We ran LAK on r2SCAN geometries on an O atom (neighbours Ga at 1.93 Å (which has 5 O), Zn at 1.97 Å (4 O), In at 2.18 Å (5 O), In at 2.34 Å (4 O); 4.65 Å from the defect) at an O vacancy holding one H (charge 0; as H on metal; the missing O was bonded to 1 In, 1 Ga and 1 Zn; nearest metals Ga at 1.7 Å, Zn at 1.9 Å, Zn at 2.9 Å, In at 3.1 Å and In at 3.6 Å) in amorphous InGaZnO4 with a low mass density of 5.24 g cm⁻³ (remark: a learned potential made the glass; it may ionize in a larger cell) and found that its s contribution to the local spin moment in the PAW sphere is 0.006 electrons and its p-orbital spin population in the atom's PAW sphere is 0.036 electrons.